Computed values

## bismuth disulfide [C2/m]
r²SCAN+D4 results
formation energy: -0.4 eV atom⁻¹

## HfTa₂ [P6₃/mmc]
r2SCAN meta-GGA results
atomic volume: 20 A^3/atom

## PrRe₂Si₂ [Imma]
isotropic Eliashberg theory in r²SCAN results
Tc obtained from the isotropic Eliashberg equations with the r²SCAN functional: 0.0 K

## ordered BeTe₀.₅S₀.₅ [I-42d]
PBEsol, with HSE06's band energies results
acoustic-phonon resistivity share ρac/ρ for electrons (nearest 5%): 15 %
electron transport lifetime τtr: 110 fs
mobility of electrons along the most favourable axis, calculated with full matrix elements: 650 cm²/(V s)
absolute value of the Seebeck coefficient S at n = 10¹⁸ cm⁻³ (n-type, same model): 380 μV K⁻¹
HSE06 electron DOS effective mass: 0.48 m₀
acoustic-phonon share of the inverse hole mobility 1/μh (nearest 5%): 10 %